Q: What does AM05 give for a neutral Hf vacancy (13-fold site) in Hf6RuAl2 (P-62m) (27-atom cell, from the pure elements) (remark: doubtful: it includes the strain energy of another functional's geometry)?
A: The E_f is 3.32 eV.

Q: What does PBEsol give for a neutral Fe vacancy (4-fold site) in TaV2Fe3 (P4/mmm) (24-atom cell, from the pure elements) (remark: doubtful: the cells may be in different spin or electronic states, so their differences needn't come from the stated change)?
A: The E_f is 1.99 eV.